Q: What does r2SCAN+rVV10 give for P4/mmm TiAl(101) on P-3m1 SrMg2As2(0001)?
A: The shortest interatomic distance across the interface is 2.61 Å and the potential step due to the interface dipole is 1.66 eV.

Task: estimate the r2SCAN+rVV10 result for the monoclinic MoTe2(001)/hexagonal LaBr3(10-11) interface.
Answer: shortest interatomic distance across the interface 3.68 Å and potential step due to the interface dipole -0.0336 eV

Q: What does r2SCAN+rVV10 give for the hexagonal Re(0001)/rhombohedral BiI3(0001) interface?
A: The shortest interatomic distance across the interface is 2.77 Å.

Task: estimate the r2SCAN+rVV10 result for the cubic Si(111)/rhombohedral MgTiO3(0001) interface.
Answer: shortest interatomic distance across the interface 1.65 Å

Task: estimate the r2SCAN+rVV10 result for the cubic HfN(100)/hexagonal MoS2(0001) interface, coincidence cell 2.
Answer: shortest interatomic distance across the interface 2.70 Å and potential step due to the interface dipole -2.62 eV

Task: estimate the r2SCAN+rVV10 result for the orthorhombic NbB(010)/cubic GaAs(110) interface.
Answer: shortest interatomic distance across the interface 2.59 Å and potential step due to the interface dipole -0.445 eV

Q: What does r2SCAN+rVV10 give for the CrB-type TaB(010)/rhombohedral BaSnF6(10-10) interface?
A: The shortest interatomic distance across the interface is 1.93 Å and the potential step due to the interface dipole is 0.465 eV.

Q: What does r2SCAN+rVV10 give for the face-centered cubic Al(111)/pyrochlore-type La2Zr2O7(110) interface, coincidence cell 2?
A: The shortest interatomic distance across the interface is 1.79 Å and the potential step due to the interface dipole is 1.54 eV.

Q: What does r2SCAN+rVV10 give for the orthorhombic PdSi(101)/cubic CaO(100) interface?
A: The shortest interatomic distance across the interface is 1.75 Å and the potential step due to the interface dipole is 2.36 eV.

Q: What does r2SCAN+rVV10 give for the face-centered cubic Pd(100)/tetragonal ThOS(001) interface?
A: The shortest interatomic distance across the interface is 2.47 Å and the potential step due to the interface dipole is 0.191 eV.

Task: estimate the r2SCAN+rVV10 result for the 3C-Ag(111)/monoclinic LaTaO4(100) interface, coincidence cell 3.
Answer: shortest interatomic distance across the interface 2.46 Å and potential step due to the interface dipole 1.00 eV

Q: What does r2SCAN+rVV10 give for the hexagonal AuSn(10-10)/tetragonal BaSrTi2O6(110) [perovskite (100)] interface?
A: The shortest interatomic distance across the interface is 2.14 Å and the potential step due to the interface dipole is 0.181 eV.